Simulation summary

We ran r²SCAN+rVV10 on KInTe2(110) [I4/mcm] grown on BaSiF6(11-20) [R-3m] and found that its work per unit area to separate the interface into two free surfaces is 0.32 J m-2, its shortest nearest-neighbor distance across the interface is 2.61 Å and its interface dipole is -0.67 eV.
When Cmcm BaZnOS(011) on R3m InSe(0001) is calculated with r²SCAN+rVV10, the work per unit area to separate the interface into two free surfaces is 0.33 J m-2, the shortest nearest-neighbor distance across the interface is 3.47 Å and the interface dipole is -0.18 eV.